Computed values

Task: estimate the ωB97M-V/SMD//B3LYP-D4 result for the second transition state in the aqueous oxidation of the Ge-Si bond of GeH2F-SiH3 (a cluster model of SiGe) by peracetic acid (3 further explicit waters, etchant at 1 mol/L, multistep oxidation; at this point: Ge-O forms, Ge-Si breaks, O-O breaks and H transfer).
Answer: Ge-Si Wiberg bond order (bond to the leaving group) 0.72, intrinsic atomic orbital charge on the central Ge 0.58 e, intrinsic atomic orbital charge on the leaving Si 0.70 e and Ge-O Wiberg bond order (forming bond) 0.15